Computed values

| Formula | System | Theory | Remark | Quadrupole coupling C_Q of ⁷¹Ga [MHz] | Field-gradient asymmetry η |
|---|---|---|---|---|---|
| Ga2O3 (amorphous) | Ga atom (bonded to 5 O; to 4 O without the defect; 3.34 Å from the defect) at an O vacancy holding one H (charge -1; as H on metal; the missing O was bonded to 3 Ga; nearest metals Ga at 1.6 Å, Ga at 1.6 Å, Ga at 2.1 Å, Ga at 3.3 Å and Ga at 3.4 Å) | DFT-r2SCAN | such values missed their lab check; a learned potential made the glass; metals trap two of the electrons, and in HSE06 such forms are almost never as stable as charge +1 | 11.0 | 0.58 |
| InGaZnO4 (amorphous) | Ga atom (bonded to 5 O at 1.89 to 2.04 Å), defect-free, melt-quenched sample 2 | DFT-r2SCAN | such values missed their lab check; a learned potential made the glass | -10.0 | 0.76 |